Calculated properties

formula  case  functional  remark  result
dimerized Si(100) (2×1) with a monolayer of Cl, one on each dimer atom  surface Si atom (bonded to 3 Si, and to N of the adsorbate; 2.0 Å below the adsorbate-free surface's top heavy atom) beside intact adsorbed imidazole, θ = 0.85 nm⁻²  PBEsol ΔSCF on r²SCAN+rVV10 geometries  a bond of the surface opens  Si 2p3/2 XPS peak position on a binding-energy scale zeroed at the adsorbate-free surface's vacuum level and calibrated with one measured line 105.94 eV; ΔEB(Si 2p3/2) relative to the substrate line 0.93 eV
bare (010) surface of NiSi (space group Pnma, b < a and b < c)  surface Si atom (bonded to 4 Ni and Si, and to C of the adsorbate; 0.2 Å above the adsorbate-free surface's top heavy atom) beside reacted AlMe2(OiPr) (split into C4H10AlO (on Ni and Si) and CH3 (on Si)), θ = 0.44 nm⁻²  RPBE ΔSCF on r²SCAN+rVV10 geometries  its lab check passed, but had no case like this; the thin slab distorts; the surface is metastable, as it has a lower form; other products may be lower  silicon 2p3/2 electron binding energy below the Fermi level after calibration against a single experimental peak 99.42 eV; ΔEB(Si 2p3/2) relative to the substrate line -0.26 eV
dehydrated amorphous SiO₂ surface exposing strained silicon atoms and bearing 1.4 free OH groups per square nanometer  surface Si atom (bonded to 3 O, and to O of the adsorbate; 1.5 Å below the adsorbate-free surface's top heavy atom) beside reacted BuPO3H2 (split into C4H10O3P (on Si) and H (on O)), θ = 0.69 nm⁻²  r²SCAN ΔSCF on r²SCAN+rVV10 geometries  its lab check passed, but had no case like this; one small patch, and a learned potential made the glass; the surface is metastable, as it has a lower form; other products may be lower  Si 2p3/2 XPS peak position on a binding-energy scale zeroed at the adsorbate-free surface's vacuum level and calibrated with one measured line 109.16 eV; ΔEB(Si 2p3/2) relative to the substrate line 0.35 eV; initial-state Si 2p3/2 chemical shift referenced to the substrate signal 0.33 eV; relaxation contribution to the Si 2p3/2 chemical shift with respect to the substrate peak 0.02 eV
Mo(110) with half a monolayer of O adsorbed at three-fold hollows in a (2×1) pattern  Si atom (in ClH2Si; bonded to 2 H and Cl, and to O of the surface) of reacted SiH2Cl2 (split into ClH2Si (on O) and Cl (on Mo)), θ = 0.89 nm⁻²  RPBE ΔSCF on r²SCAN+rVV10 geometries  its lab check passed, but had no case like this; other products may be lower  silicon 2p3/2 electron binding energy below the Fermi level after calibration against a single experimental peak 102.12 eV
pristine β-Si₃N₄(0001)  surface Si atom (bonded to 3 N, and to Cl of the adsorbate; 0.2 Å below the adsorbate-free surface's top heavy atom) beside reacted AlMe2Cl (split into Al (on N), 2 × CH3 (on Si) and Cl (on Si)), θ = 0.67 nm⁻²  HSE06 ΔSCF on r²SCAN+rVV10 geometries  its lab check passed, but had no case like this; the surface is metastable, as it has a lower form; other products may be lower  Si 2p3/2 XPS peak position on a binding-energy scale zeroed at the adsorbate-free surface's vacuum level and calibrated with one measured line 107.86 eV; ΔEB(Si 2p3/2) relative to the substrate line 1.05 eV
bare C54-phase TiSi₂(001)  surface Si atom (bonded to H, Si and 4 Ti; level with the adsorbate-free surface's top heavy atom) beside reacted HBr (split into Br (on Ti) and H (on Si and Ti)), θ = 0.64 nm⁻²  PBEsol ΔSCF on r²SCAN+rVV10 geometries  its lab check passed, but had no case like this; the thin slab distorts; the surface is metastable, as it has a lower form; other products may be lower  silicon 2p3/2 electron binding energy below the Fermi level after calibration against a single experimental peak 99.64 eV; ΔEB(Si 2p3/2) relative to the substrate line 0.49 eV
clean (111) surface of rhodium  Si atom (in Cl2Si; bonded to 2 Cl, and to 3 Rh of the surface; one of 2 alike) of reacted Si2Cl6 (split into 2 × Cl2Si (on Rh) and 2 × Cl (on Rh)), θ = 1.01 nm⁻²  PBEsol ΔSCF on r²SCAN+rVV10 geometries  its lab check passed, but had no case like this; other products may be lower  silicon 2p3/2 electron binding energy below the Fermi level after calibration against a single experimental peak 100.58 eV
hydroxyl-covered (0001) face of alpha-Al₂O₃ bearing 15.3 bridged OH groups per square nanometre  Si atom (bonded to 3 Cl and Si, and to O of the surface) of intact adsorbed Si2Cl6, θ = 0.73 nm⁻²  HSE06 ΔSCF on r²SCAN+rVV10 geometries  its lab check passed, but had no case like this; partly dissociated, with a bond stretched by over 18%; a bond of the surface opens  Si 2p3/2 XPS peak position on a binding-energy scale zeroed at the adsorbate-free surface's vacuum level and calibrated with one measured line 106.34 eV
bare MgO(100) surface  Si atom (bonded to 4 F, and to O of the surface) of intact adsorbed SiF4, θ = 0.71 nm⁻²  PBEsol ΔSCF on r²SCAN+rVV10 geometries  its lab check passed, but had no case like this  Si 2p3/2 XPS peak position on a binding-energy scale zeroed at the adsorbate-free surface's vacuum level and calibrated with one measured line 108.54 eV
bare Ir(111)  Si atom (in H3NSi3; bonded to H and N, and to 2 Ir of the surface; one of 2 alike) of reacted trisilylamine (split into H3NSi3 (on Ir) and 6 × H (on Ir)), coverage 0.98 per nm²  PBEsol ΔSCF on r²SCAN+rVV10 geometries  its lab check passed, but had no case like this; other products may be lower  silicon 2p3/2 electron binding energy below the Fermi level after calibration against a single experimental peak 100.24 eV
(111)-oriented CoSi₂ with a bare surface ending in the atomic planes Si, Co, Si  surface Si atom (bonded to 3 Co and 3 Si, and to Cl of the adsorbate; level with the adsorbate-free surface's top heavy atom) beside reacted SiHCl3 (split into Cl2Si (on Co and Si), H (on Si) and Cl (on Co and Si)), θ = 0.91 nm⁻²  PBEsol ΔSCF on r²SCAN+rVV10 geometries  its lab check passed, but had no case like this; other products may be lower  silicon 2p3/2 electron binding energy below the Fermi level after calibration against a single experimental peak 99.81 eV; ΔEB(Si 2p3/2) relative to the substrate line 0.23 eV
Ru(0001), with a quarter layer of O in hcp hollows (2×2)  Si atom (in HISi; bonded to H and I, and to O and Ru of the surface) of reacted SiH2I2 (split into HISi (on O and Ru), H (on Ru) and I (on Ru)), coverage 0.99 per nm²  PBEsol ΔSCF on r²SCAN+rVV10 geometries  its lab check passed, but had no case like this; other products may be lower  silicon 2p3/2 electron binding energy below the Fermi level after calibration against a single experimental peak 100.09 eV